First-principles data

With DFT (r2SCAN), we obtain for LaMgGa (P$\bar{6}$2m, no. 189) a number of 4p electrons per gallium atom in filled states of 2.8 and a DOS-weighted average of E − E$_{F}$ over occupied Ga 4p states of -1.57 eV.
With DFT (r2SCAN), we obtain for ZrCu$_{6}$Ga$_{6}$ (Immm, no. 71) a number of 4d electrons per zirconium atom in filled states of 3.3, a DOS-weighted average of E − E$_{F}$ over occupied Zr 4d states of -2.23 eV, a number of 3d electrons per copper atom in filled states of 9.7, a DOS-weighted average of E − E$_{F}$ over occupied Cu 3d states of -3.69 eV, a number of 4s electrons per gallium atom in filled states of 1.2 and a DOS-weighted average of E − E$_{F}$ over occupied Ga 4s states of -6.85 eV.
With DFT (r2SCAN), we obtain for Sc5Zr5Bi6 (Amm2) a number of 3d electrons per scandium atom in filled states of 1.9, a DOS-weighted average of E − E$_{F}$ over occupied Sc 3d states of -1.58 eV, a number of 4d electrons per zirconium atom in filled states of 3.3, a DOS-weighted average of E − E$_{F}$ over occupied Zr 4d states of -1.84 eV, a number of 6s electrons per bismuth atom in filled states of 1.6 and a DOS-weighted average of E − E$_{F}$ over occupied Bi 6s states of -11.85 eV.
With r2SCAN+U, we obtain for Ag$_{3}$PuCl$_{2}$F$_{6}$ (C2/m, no. 12) a number of 4d electrons per silver atom in filled states of 9.9, a DOS-weighted average of E − E$_{F}$ over occupied Ag 4d states of -1.77 eV, a number of 6d electrons per plutonium atom in filled states of 1.2, a DOS-weighted average of E − E$_{F}$ over occupied Pu 6d states of -5.49 eV, a number of 5f electrons per plutonium atom in filled states of 4.4 and a DOS-weighted average of E − E$_{F}$ over occupied Pu 5f states of -3.61 eV.
Calculations on La6OsI10 (P-1) with r2SCAN+rVV10 yield a number of 5p electrons per iodine atom in filled states of 5.3 and a normalized first moment of the occupied I 5p projected density of states about the VBM of -4.02 eV.
Calculations on NaCu$_{4}$Sb$_{2}$ (R$\bar{3}$m, no. 166) with DFT (r2SCAN) yield a number of 3d electrons per copper atom in filled states of 9.8, a DOS-weighted average of E − E$_{F}$ over occupied Cu 3d states of -3.20 eV, a number of 5s electrons per antimony atom in filled states of 1.7, a DOS-weighted average of E − E$_{F}$ over occupied Sb 5s states of -9.73 eV, a number of 5p electrons per antimony atom in filled states of 4.1 and a DOS-weighted average of E − E$_{F}$ over occupied Sb 5p states of -3.24 eV.
With DFT (r2SCAN), we obtain for MgZn$_{2}$Sb$_{2}$ (P$\bar{3}$m1, no. 164) a number of 3d electrons per zinc atom in filled states of 10, a DOS-weighted average of E − E$_{F}$ over occupied Zn 3d states of -7.82 eV, a number of 5s electrons per antimony atom in filled states of 1.8, a DOS-weighted average of E − E$_{F}$ over occupied Sb 5s states of -9.76 eV, a number of 5p electrons per antimony atom in filled states of 4.7 and a DOS-weighted average of E − E$_{F}$ over occupied Sb 5p states of -3.00 eV.
Calculations on LaV2Ge2 (I4/mmm) with DFT (r2SCAN) yield a number of 4s electrons per germanium atom in filled states of 1.3, a DOS-weighted average of E − E$_{F}$ over occupied Ge 4s states of -8.77 eV, a number of 4p electrons per germanium atom in filled states of 3.1 and a DOS-weighted average of E − E$_{F}$ over occupied Ge 4p states of -2.66 eV.
With DFT (r2SCAN), we obtain for Nb$_{14}$RuPt (Cmmm, no. 65) a number of 4d electrons per niobium atom in filled states of 4.2, a DOS-weighted average of E − E$_{F}$ over occupied Nb 4d states of -1.86 eV, a number of 4d electrons per ruthenium atom in filled states of 7.2, a DOS-weighted average of E − E$_{F}$ over occupied Ru 4d states of -2.79 eV, a number of 5d electrons per platinum atom in filled states of 8.7 and a DOS-weighted average of E − E$_{F}$ over occupied Pt 5d states of -4.44 eV.
With r2SCAN+U+rVV10, we obtain for Cs$_{3}$TlMn$_{2}$Cl$_{9}$ (P$\bar{3}$m1, no. 164) a number of 5p electrons per cesium atom in filled states of 6.0, a DOS-weighted average of E − E$_{F}$ over occupied Cs 5p states of -7.06 eV, a number of 6s electrons per thallium atom in filled states of 1.5, a DOS-weighted average of E − E$_{F}$ over occupied Tl 6s states of -4.08 eV, a number of 6p electrons per thallium atom in filled states of 1.1 and a number of 3d electrons per manganese atom in filled states of 5.2.
Calculations on WMnRhIr (Pmmm, no. 47) with DFT (r2SCAN) yield a number of 5d electrons per tungsten atom in filled states of 4.9, a DOS-weighted average of E − E$_{F}$ over occupied W 5d states of -3.43 eV, a number of 3d electrons per manganese atom in filled states of 5.7, a DOS-weighted average of E − E$_{F}$ over occupied Mn 3d states of -2.59 eV, a number of 4d electrons per rhodium atom in filled states of 8.2 and a DOS-weighted average of E − E$_{F}$ over occupied Rh 4d states of -3.35 eV.
Calculations on Pb(OH)At (Pnma, no. 62) with DFT (r2SCAN) yield a number of 6s electrons per lead atom in filled states of 1.9, a normalized first moment of the occupied Pb 6s projected density of states about the VBM of -6.73 eV, a number of 6p electrons per lead atom in filled states of 1.2, a normalized first moment of the occupied Pb 6p projected density of states about the VBM of -2.81 eV, a number of 2p electrons per oxygen atom in filled states of 4.9 and a normalized first moment of the occupied O 2p projected density of states about the VBM of -4.13 eV.
Calculations on RaSiN$_{2}$ (Cmce, no. 64) with DFT (r2SCAN) yield a number of 3p electrons per silicon atom in filled states of 1.2, a normalized first moment of the occupied Si 3p projected density of states about the VBM of -4.31 eV, a number of 2p electrons per nitrogen atom in filled states of 4.7 and a normalized first moment of the occupied N 2p projected density of states about the VBM of -2.47 eV.
Calculations on Mg$_{2}$Al$_{7}$ (P$\bar{3}$1m, no. 162) with DFT (r2SCAN) yield a number of 3p electrons per aluminum atom in filled states of 2.3 and a DOS-weighted average of E − E$_{F}$ over occupied Al 3p states of -4.00 eV.
Calculations on YMn7O12 (No. 204) with r2SCAN+U yield a number of 4d electrons per yttrium atom in filled states of 1.1, a DOS-weighted average of E − E$_{F}$ over occupied Y 4d states of -4.82 eV, a number of 3d electrons per manganese atom in filled states of 4.9, a DOS-weighted average of E − E$_{F}$ over occupied Mn 3d states of -4.82 eV, a number of 2p electrons per oxygen atom in filled states of 5.1 and a DOS-weighted average of E − E$_{F}$ over occupied O 2p states of -4.73 eV.
With r2SCAN+U, we obtain for Li$_{2}$Fe(CO$_{3}$)(PO$_{4}$) (P$\bar{1}$, no. 2) a number of 2p electrons per oxygen atom in filled states of 5.0 and a normalized first moment of the occupied O 2p projected density of states about the VBM of -3.32 eV.
With DFT (r2SCAN), we obtain for TmMn$_{6}$Sn$_{6}$ (P6/mmm, no. 191) a number of 5p electrons per tin atom in filled states of 3.0 and a DOS-weighted average of E − E$_{F}$ over occupied Sn 5p states of -3.29 eV.
With DFT (r2SCAN), we obtain for TlCdO(PO4) (C2/c) a number of 3p electrons per phosphorus atom in filled states of 1.1, a normalized first moment of the occupied P 3p projected density of states about the VBM of -4.95 eV, a number of 2p electrons per oxygen atom in filled states of 5.0 and a normalized first moment of the occupied O 2p projected density of states about the VBM of -2.72 eV.
Calculations on La2CoSi2 (C2/m) with DFT (r2SCAN) yield a number of 5d electrons per lanthanum atom in filled states of 2.2, a DOS-weighted average of E − E$_{F}$ over occupied La 5d states of -2.16 eV, a number of 4f electrons per lanthanum atom in filled states of 0.2, a DOS-weighted average of E − E$_{F}$ over occupied La 4f states of -1.42 eV, a number of 3d electrons per cobalt atom in filled states of 7.8 and a DOS-weighted average of E − E$_{F}$ over occupied Co 3d states of -1.97 eV.
With DFT (r2SCAN), we obtain for MnRh4Al3 (I4/mmm) a number of 3d electrons per manganese atom in filled states of 5.5, a DOS-weighted average of E − E$_{F}$ over occupied Mn 3d states of -2.85 eV, a number of 4d electrons per rhodium atom in filled states of 8.5, a DOS-weighted average of E − E$_{F}$ over occupied Rh 4d states of -3.03 eV, a number of 3p electrons per aluminum atom in filled states of 2.1 and a DOS-weighted average of E − E$_{F}$ over occupied Al 3p states of -4.22 eV.
With DFT (r2SCAN), we obtain for Au$_{7}$P$_{10}$I (P$\bar{3}$1m, no. 162) a number of 5d electrons per gold atom in filled states of 9.6, a normalized first moment of the occupied Au 5d projected density of states about the VBM of -3.86 eV, a number of 3p electrons per phosphorus atom in filled states of 3.5, a number of 5p electrons per iodine atom in filled states of 5.6 and a normalized first moment of the occupied I 5p projected density of states about the VBM of -1.62 eV.
Calculations on PbAsO$_{2}$Cl (P2$_{1}$2$_{1}$2$_{1}$, no. 19) with DFT (r2SCAN) yield a number of 6s electrons per lead atom in filled states of 1.9, a normalized first moment of the occupied Pb 6s projected density of states about the VBM of -5.47 eV, a number of 6p electrons per lead atom in filled states of 1.0, a normalized first moment of the occupied Pb 6p projected density of states about the VBM of -2.67 eV, a number of 4s electrons per arsenic atom in filled states of 1.4 and a normalized first moment of the occupied As 4s projected density of states about the VBM of -6.94 eV.
Calculations on MgZn$_{2}$Ga (Cmcm, no. 63) with DFT (r2SCAN) yield a number of 3d electrons per zinc atom in filled states of 10, a DOS-weighted average of E − E$_{F}$ over occupied Zn 3d states of -7.74 eV, a number of 4s electrons per gallium atom in filled states of 1.6, a DOS-weighted average of E − E$_{F}$ over occupied Ga 4s states of -6.87 eV, a number of 4p electrons per gallium atom in filled states of 3.7 and a DOS-weighted average of E − E$_{F}$ over occupied Ga 4p states of -3.25 eV.
With r2SCAN+rVV10, we obtain for Ba$_{3}$CmSe$_{7}$ (Imm2, no. 44) a number of 5p electrons per barium atom in filled states of 6.0, a DOS-weighted average of E − E$_{F}$ over occupied Ba 5p states of -12.25 eV, a Cm 6d electron count per atom (filled states) of 2.0, a Cm 5f electron count per atom (filled states) of 7.1, an occupied Cm 5f band center relative to the Fermi level of -2.44 eV and a number of 4p electrons per selenium atom in filled states of 4.8.
With DFT (r2SCAN), we obtain for MnIr4CuGa2 (P4/mmm) a number of 3d electrons per manganese atom in filled states of 5.5, a DOS-weighted average of E − E$_{F}$ over occupied Mn 3d states of -3.05 eV, a number of 5d electrons per iridium atom in filled states of 8.1, a DOS-weighted average of E − E$_{F}$ over occupied Ir 5d states of -3.07 eV, a number of 3d electrons per copper atom in filled states of 9.7 and a DOS-weighted average of E − E$_{F}$ over occupied Cu 3d states of -2.61 eV.
With r2SCAN+rVV10, we obtain for Li$_{3}$IBr$_{2}$ (Imm2, no. 44) a number of 5p electrons per iodine atom in filled states of 5.7, a normalized first moment of the occupied I 5p projected density of states about the VBM of -0.92 eV, a number of 4p electrons per bromine atom in filled states of 5.7 and a normalized first moment of the occupied Br 4p projected density of states about the VBM of -1.88 eV.
With DFT (r2SCAN), we obtain for TaAl28 (I-43m) a number of 5d electrons per tantalum atom in filled states of 4.3, a DOS-weighted average of E − E$_{F}$ over occupied Ta 5d states of -2.30 eV, a number of 3p electrons per aluminum atom in filled states of 2.1 and a DOS-weighted average of E − E$_{F}$ over occupied Al 3p states of -4.43 eV.
Calculations on RaSnS$_{3}$ (Pnma, no. 62) with r2SCAN+rVV10 yield a number of 5s electrons per tin atom in filled states of 1.2, a normalized first moment of the occupied Sn 5s projected density of states about the VBM of -7.77 eV, a number of 5p electrons per tin atom in filled states of 2.0, a number of 3p electrons per sulfur atom in filled states of 4.9 and a normalized first moment of the occupied S 3p projected density of states about the VBM of -1.86 eV.
Calculations on AgBiMoO$_{5}$ (C2/c, no. 15) with DFT (r2SCAN) yield a number of 4d electrons per silver atom in filled states of 9.9, a normalized first moment of the occupied Ag 4d projected density of states about the VBM of -3.04 eV, a number of 6s electrons per bismuth atom in filled states of 1.8, a normalized first moment of the occupied Bi 6s projected density of states about the VBM of -9.32 eV, a number of 6p electrons per bismuth atom in filled states of 1.2 and a normalized first moment of the occupied Bi 6p projected density of states about the VBM of -5.37 eV.
Calculations on ScZr$_{2}$AlN (P4/mmm, no. 123) with DFT (r2SCAN) yield a number of 3d electrons per scandium atom in filled states of 1.8, a DOS-weighted average of E − E$_{F}$ over occupied Sc 3d states of -2.35 eV, a number of 4d electrons per zirconium atom in filled states of 2.9, a DOS-weighted average of E − E$_{F}$ over occupied Zr 4d states of -2.43 eV, a number of 3p electrons per aluminum atom in filled states of 2.5 and a DOS-weighted average of E − E$_{F}$ over occupied Al 3p states of -2.46 eV.
With DFT (r2SCAN), we obtain for PdCu$_{2}$Au$_{2}$Zn$_{2}$ (C2/m, no. 12) a number of 4d electrons per palladium atom in filled states of 9.6, a DOS-weighted average of E − E$_{F}$ over occupied Pd 4d states of -3.10 eV, a number of 3d electrons per copper atom in filled states of 9.8, a DOS-weighted average of E − E$_{F}$ over occupied Cu 3d states of -2.69 eV, a number of 5d electrons per gold atom in filled states of 9.8 and a DOS-weighted average of E − E$_{F}$ over occupied Au 5d states of -4.88 eV.
Calculations on C$_{8}$H$_{14}$N$_{2}$O$_{2}$ (P$\bar{1}$, no. 2) with r2SCAN+rVV10 yield a number of 2p electrons per nitrogen atom in filled states of 2.9 and a normalized first moment of the occupied N 2p projected density of states about the VBM of -5.50 eV.